DFT results

clean (110) surface of tungsten, surface W atom (bonded to 10 W, and to C of the adsorbate; level with the adsorbate-free surface's top heavy atom; one of 2 alike) beside reacted AlMe3 (split into CH3Al (on W) and 2 × CH3 (on W)), θ = 0.88 nm⁻² by r²SCAN on r²SCAN+rVV10 geometries (remark: other products may be lower) → Bader charge of W (ground state) 0.21 e, Bader charge of W (with the core hole, counting its charge) -0.38 e
2H-tungsten disulfide, Ta substituting for W, 2H polytype, at the measured lattice, charge -1, atom: W with 6 S at 2.40 to 2.41 Å, 3.2 Å from the defect by DFT (r2SCAN) → Bader charge of W (ground state) 1.32 e, change in the Bader charge of W (from the perfect crystal) -0.04 e
ruthenium [P63/mmc, no. 194], vacancy-mediated migration of W, substitutional on the Ru site, paired with V_Ru by DFT (r2SCAN) → Bader charge of W (in the lowest state) 0.89 e, magnetic moment of W (in the lowest state) 0.0 μB, relaxation volume (in the lowest state) -2.1 Å³, shortest W-Ru distance (in the lowest state) 2.63 Å
o-phase Hf0.5Zr0.5O2 with W(001) top and bottom electrodes and 6.0 added O per nm², W atom (bonded to 2 O at 1.98 to 2.13 Å and 7 W at 2.70 to 3.27 Å; in the electrode's outer plane that the polarization points away from) in a stack by DFT (r2SCAN) (remark: one small model of the interface; the stack has a lower, rebuilt form) → Bader charge of W (ground state) 0.90 e
monoclinic HfO2(010) between W(110) electrodes, W atom (bonded to 10 W at 2.58 to 3.17 Å and 1 Hf at 2.92 Å; in the electrode's outer plane) in a stack by DFT (r2SCAN) (remark: one small model of the interface) → Bader charge of W (ground state) -0.33 e